Simulation summary

Q: What does strained cells' levels (r²SCAN, without spin-orbit coupling) give for CuZn₂GaTe₄ in #121?
A: The deformation potential constant for holes is 2.3 eV.

Task: estimate the strained cells' levels (r²SCAN, without spin-orbit coupling) result for chalcopyrite zinc germanium diphosphide.
Answer: deformation potential constant for holes 2.0 eV

Q: What does strained cells' levels (r²SCAN, without spin-orbit coupling) give for InGeTe3 in R-3 (temperature: 600, bands: hse06, carriers: holes, doping: 19)?
A: The deformation potential constant for holes is 1.7 eV.

Task: estimate the strained cells' levels (r²SCAN, without spin-orbit coupling) result for ordered Ga₀.₅Al₀.₅Sb in #160.
Answer: deformation potential constant for holes 3.0 eV

Q: What does strained cells' levels (r²SCAN, without spin-orbit coupling) give for CaCuAs in P63/mmc?
A: The deformation potential constant for holes is 3.1 eV.

Task: estimate the strained cells' levels (r²SCAN, without spin-orbit coupling) result for Zn₃BeTe₄ in #121 (temperature: 900, bands: hse06, carriers: holes, doping: 19).
Answer: deformation potential constant for holes 2.0 eV

Q: What does strained cells' levels (r²SCAN, without spin-orbit coupling) give for La₂MgNiO₆ in #148?
A: The deformation potential constant for holes is 1.2 eV.

Q: What does strained cells' levels (r²SCAN, without spin-orbit coupling) give for cubic antiperovskite Mg₃AsN?
A: The deformation potential constant for holes is 1.9 eV.

Q: What does strained cells' levels (r²SCAN, without spin-orbit coupling) give for CaSc₂Te₄ in #10?
A: The deformation potential constant for holes is 2.5 eV.

Task: estimate the strained cells' levels (r²SCAN, without spin-orbit coupling) result for BeSnP2 in I-42d (temperature: 600, bands: hse06, carriers: holes, doping: 19).
Answer: deformation potential constant for holes 2.3 eV

Q: What does strained cells' levels (r²SCAN, without spin-orbit coupling) give for SrP in #189?
A: The deformation potential constant for holes is 2.7 eV.

Task: estimate the strained cells' levels (r²SCAN, without spin-orbit coupling) result for ZnIn₂GeN₄ in #121.
Answer: deformation potential constant for holes 1.3 eV